Calculated properties

Task: estimate the r2SCAN+D4 result for KCuCl2 in I-42d (+1.5% biaxial strain in the (001) plane).
Answer: ΔE vs. the undeformed cell 1.976 meV per atom and mean in-plane stress (negative in compression) 0.885 GPa

Task: estimate the DFT-PBEsol result for HgP2 in Pna2_1 (-1.5% uniaxial strain along [001]).
Answer: ΔE vs. the undeformed cell 1.024 meV per atom and uniaxial stress (+ tensile, − compressive) -0.959 GPa

Task: estimate the DFT-PBEsol result for LaBiAl2O6 in R3 (+3% biaxial strain in the (0001) plane).
Answer: ΔE vs. the undeformed cell 24.38 meV per atom and mean in-plane stress (negative in compression) 11.43 GPa

Q: What does DFT-r2SCAN give for MgO2 in Pa-3 (-0.5% biaxial strain in the (001) plane)?
A: The ΔE vs. the undeformed cell is 0.448 meV per atom and the mean in-plane stress (negative in compression) is -1.538 GPa.